Computed values

With rVV10, we obtain for HfPbSe3Te (P3m1) (+1.6% biaxial strain parallel to (0001)) a lowest optical phonon at the zone centre (negative if imaginary) of 16.20 cm⁻¹.
Calculations on MgZrPdAg (F-43m) with EAM (force field) yield a shear modulus (Hill average) of 29.32 GPa, a Young's modulus (Hill average) of 81.38 GPa, an elastic constant C11 of 130.8 GPa, an elastic constant C12 of 115.5 GPa, an elastic constant C44 of 65.46 GPa and a Poisson's ratio (Hill average) of 0.388.
With DFT-HSE06, we obtain for BaMgTe2 (R3m) a calculated band gap of 2.1 eV.
With DFT-HSE06, we obtain for La6Te4SO (C2/m) (at 4 GPa) a density of states within about 0.4 eV of the Fermi level of 0.423 states/eV per atom.
With DFT-HSE06, we obtain for TaNbN2 (P-6) (at the lattice parameters of TaWN2) a density of states within about 0.4 eV of the Fermi level of 0.106 states/eV per atom.
With DFT-PBEsol, we obtain for RbNaH2Cl4 (I422) (remark: doubtful) a hole mass (harmonic mean over directions) of 1.303 m_e.
With PET-OMat-S+D3(BJ) (machine-learned potential), we obtain for CuAlCOCl4 (P-1) (uniaxial strain ∥ [100]: -1%) a lowest optical phonon at the zone centre (negative if imaginary) of 41.01 cm⁻¹.
With DFT-PBEsol, we obtain for Lu3TeS2 (P-3m1) (remark: without LO-TO splitting) a highest zone-center phonon frequency of 304 cm⁻¹.